Simulation summary

Task: estimate the LAK on r²SCAN geometries result for the O atom (of those within 4 Å) whose 1s level changes most at an O vacancy holding one H (charge +1) in amorphous-phase InGaZnO4 (remark: such values missed their lab check; a learned potential made the glass; some sites aren't minima in HSE06; some sites include a lasting rearrangement of the glass).
Answer: size of the quadrupole coupling C_Q of ¹⁷O (mean over the 7 sites where it's bonded to 2 In, 1 Ga and 1 Zn) 2.56 MHz, size of the quadrupole coupling C_Q of ¹⁷O (mean over the 3 sites where it's bonded to 2 In and 2 Zn) 1.80 MHz, size of the quadrupole coupling C_Q of ¹⁷O (mean over the 4 sites where it's bonded to 3 In and 1 Zn) 2.24 MHz, size of the quadrupole coupling C_Q of ¹⁷O (mean over the 5 sites where it's bonded to 1 In and 2 Ga) 5.44 MHz, size of the quadrupole coupling C_Q of ¹⁷O (mean over the 3 sites where it's bonded to 1 In, 2 Ga and 1 Zn) 2.64 MHz and size of the quadrupole coupling C_Q of ¹⁷O (mean over the 4 sites where it's bonded to 1 In, 1 Ga and 1 Zn) 4.55 MHz